DFT results

| compound | symmetry | case | method | DOS near EF (about ±0.4 eV) [states/eV per atom] |
|---|---|---|---|---|
| Ge2W | I4/mmm | substitutional antimony on the tungsten site (Sb_W), 1 in 9 | r²SCAN | 0.281 |